| Formula | System | Method | Remark | Result |
|---|---|---|---|---|
| ScBr<sub>3</sub>* → ScBr<sub>2</sub>* + Br* on the Sc/Si-terminated ScSi(010) surface (lattice constants c < a < b) | - | optB88-vdW//rev-vdW-DF2 | the same calculation in rev-vdW-DF2 missed its lab check | E<sub>TS</sub> − E<sub>IS</sub>, with the adsorbed reactant as initial state 0.66 eV; apparent activation energy relative to the gas-phase reactant -3.51 eV |
| the reaction O2* → 2 O* on Ir(111) precovered with 1.9 hfac per nm² | 1.61 nm² cell, hfac: hexafluoroacetylacetonate | RPBE//rev-vdW-DF2 | - | E<sub>TS</sub> − E<sub>IS</sub>, with the adsorbed reactant as initial state 0.12 eV; transition-state energy relative to the separately adsorbed products 2.25 eV |
| reaction Ru(hfac)2(CO)2* → Ru(CF3C(O)CC(CF3)O)(hfac)(CO)2* + H* on Ru(0001) precovered with 5.0 H per nm² | 1.59 nm² cell, hfac: hexafluoroacetylacetonate | RPBE//rev-vdW-DF2 | the search may have missed a lower arrangement of the layer; the reactant is unbound in this method, so this means little | E<sub>TS</sub> − E<sub>IS</sub>, with the adsorbed reactant as initial state 1.07 eV |
| the reaction Mo(PF3)6* → Mo(PF3)5* + PF3* on Mo(110) precovered with 8.0 CO per nm² | 1.75 nm² cell | RPBE//rev-vdW-DF2 | the reactant is unbound in this method, so this means little | E<sub>TS</sub> − E<sub>IS</sub>, with the adsorbed reactant as initial state 1.52 eV |
| breakdown of surface-bound Al(CH<sub>3</sub>)<sub>2</sub>Cl to adsorbed Al(CH<sub>3</sub>)Cl and CH<sub>3</sub> fragments on Al-terminated θ-CuAl<sub>2</sub>(001) precovered with 8.2 × 10¹⁴ Cl atoms/cm² | slab cell with a surface area of 1.46 nm² | rev-vdW-DF2 | this method missed its lab check on clean surfaces' barriers; the surface itself rearranges; the layer rearranges into a higher form than its reference, and a lower one may exist; only an estimate, as no saddle converged | E<sub>TS</sub> − E<sub>IS</sub>, with the adsorbed reactant as initial state 1.85 eV; apparent activation energy relative to the gas-phase reactant 1.43 eV |
| reaction Ni(Me-amd)* → Ni(CH3NC(CH3)NCH2)* + H* on Ni/Si-terminated NiSi(010) (axes b < a < c) | Me-amd: N,N'-dimethylacetamidinate | r²SCAN+rVV10//rev-vdW-DF2 | the same calculation in rev-vdW-DF2 missed its lab check | E<sub>TS</sub> − E<sub>IS</sub>, with the adsorbed reactant as initial state 1.28 eV |
| reaction Ni(EtCp)* → Ni(cyclo[C(CHCH3)CHCHCHCH])* + H* on Al-terminated NiAl(100) | - | optB88-vdW//rev-vdW-DF2 | the same calculation in rev-vdW-DF2 missed its lab check | E<sub>TS</sub> − E<sub>IS</sub>, with the adsorbed reactant as initial state 0.71 eV |
| the reaction CHCHCHCH* → CHCHCH* + CH* on Al-terminated Ni2Al3(10-11) | - | RPBE//rev-vdW-DF2 | - | E<sub>TS</sub> − E<sub>IS</sub>, with the adsorbed reactant as initial state 0.98 eV |
| CC(O)CHCO(ads) → OCCHCO(ads) + C(ads) on Rh(100) | - | RPBE//rev-vdW-DF2 | - | E<sub>TS</sub> − E<sub>IS</sub>, with the adsorbed reactant as initial state 0.90 eV |
| reaction AlH3(N(CH3)3)* → AlH3* + N(CH3)3* on Al-terminated RuAl(100) precovered with 2.5 (EtCp) per nm² | slab cell with a surface area of 1.61 nm² | r²SCAN+rVV10//rev-vdW-DF2 | the same calculation in rev-vdW-DF2 missed its lab check on clean surfaces' barriers; the layer rearranges into a higher form than its reference, and a lower one may exist; the barrier may be too high, as the path starts above the reactants' lowest state; the search may have missed a lower arrangement of the layer; only an estimate, as no saddle converged | E<sub>TS</sub> − E<sub>IS</sub>, with the adsorbed reactant as initial state 0.67 eV |
| elementary step SiH<sub>3</sub>CH<sub>3</sub>* ⟶ CH<sub>3</sub>* + SiH<sub>3</sub>* on CoSi<sub>2</sub>(111) (Si termination) precovered with 6.3 CH<sub>2</sub>CHCH<sub>2</sub>/nm² | slab cell with a surface area of 1.12 nm² | RPBE//rev-vdW-DF2 | the surface itself rearranges; the barrier may be too high, as the path starts above the reactants' lowest state; a structure isn't fully relaxed; the layer rearranges into a higher form than its reference, and a lower one may exist; the search may have missed a lower arrangement of the layer; the barrier may be too low, as DFT didn't follow the whole path; the reactant is unbound in this method, so this means little | E<sub>TS</sub> − E<sub>IS</sub>, with the adsorbed reactant as initial state 4.06 eV |
| the reaction MoHCp2* → MoCp2* + H* on Si-terminated hexagonal MoSi2(10-11) | - | RPBE//rev-vdW-DF2 | the surface itself rearranges | E<sub>TS</sub> − E<sub>IS</sub>, with the adsorbed reactant as initial state 0.33 eV |
| oxygen transfer from adsorbed CO<sub>2</sub> to the Si-terminated HfSi(210) surface (b < c < a setting) to form adsorbed CO | - | RPBE//rev-vdW-DF2 | - | E<sub>TS</sub> − E<sub>IS</sub>, with the adsorbed reactant as initial state 1.10 eV; apparent activation energy relative to the gas-phase reactant 0.52 eV |
| reaction SiH3N(CH3)2* → SiH2N(CH3)2* + H* on Si-terminated MnP-type RhSi(011) (axes b < a < c) precovered with 3.8 PF3 per nm² | slab cell with a surface area of 1.58 nm² | optB88-vdW//rev-vdW-DF2 | the same calculation in rev-vdW-DF2 missed its lab check on clean surfaces' barriers; the layer rearranges into a higher form than its reference, and a lower one may exist; an adsorbed state may be short-lived; it may split as it lands | E<sub>TS</sub> − E<sub>IS</sub>, with the adsorbed reactant as initial state 0.04 eV |
| AlH(CH<sub>3</sub>)–H bond-breaking step AlH<sub>2</sub>(CH<sub>3</sub>)* → AlH(CH<sub>3</sub>)* + H* on Al-terminated D023-ZrAl<sub>3</sub>(110) | - | r²SCAN+rVV10//rev-vdW-DF2 | the same calculation in rev-vdW-DF2 missed its lab check | E<sub>TS</sub> − E<sub>IS</sub>, with the adsorbed reactant as initial state 0.41 eV; apparent activation energy relative to the gas-phase reactant -2.06 eV |
| elementary step CH<sub>2</sub>C* → CHC* + H* at the Si/Ti-terminated (0001) surface of Ti<sub>5</sub>Si<sub>3</sub> | - | optB88-vdW//rev-vdW-DF2 | the same calculation in rev-vdW-DF2 missed its lab check; the program warned about an electronic state; an adsorbed atom has sunk below the surface | E<sub>TS</sub> − E<sub>IS</sub>, with the adsorbed reactant as initial state 0.48 eV |